Calculated properties

compound, case, method, remark, (φn^top − φn^bottom)/e at zero displacement field [V]
short-circuited Mo(110)/ZrO2(001)/Mo(110) capacitor with a polar Pca2_1 film, "8 cation planes thick, bcc Mo strained to fit the film, abrupt single-domain model, polarization counted from cubic fluorite, with 1 O added for each outermost cation at its top interface", r²SCAN+rVV10, "not checked against measurements; such voltages were far off in lab checks, mostly with the wrong sign", 0.17
shorted capacitor of polar (Pca21) Hf0.5Zr0.5O2 (001) on Ti-ended TiN(111) and under W(110), "8 cation planes thick, ordered alloy, rock-salt TiN and bcc W strained to fit the film, abrupt single-domain model, polarization counted from cubic fluorite", PBEsol on r²SCAN+rVV10 geometries, "not checked against measurements; such voltages were far off in lab checks, mostly with the wrong sign", 0.88
shorted capacitor of polar (Pca21) Hf0.5Zr0.5O2 (001) on Ti-ended TiN(111) and under Pd(111), "8 cation planes thick, ordered alloy, rock-salt TiN and fcc Pd strained to fit the film, abrupt single-domain model, polarization counted from cubic fluorite", RPBE on r²SCAN+rVV10 geometries, "not checked against measurements; the top electrode is strained by up to 5.4%; such voltages were far off in lab checks, mostly with the wrong sign", 1.70
short-circuited Mo(110)/Hf0.5Zr0.5O2(001)/Mo(110) capacitor with a polar Pca2_1 film, "8 cation planes thick, ordered alloy, bcc Mo strained to fit the film, abrupt single-domain model, polarization counted from cubic fluorite, with Sr in place of all the outermost cations and 1 O removed for each outermost cation at its top interface", TASK on r²SCAN+rVV10 geometries, "not checked against measurements; such voltages were far off in lab checks, mostly with the wrong sign", 0.66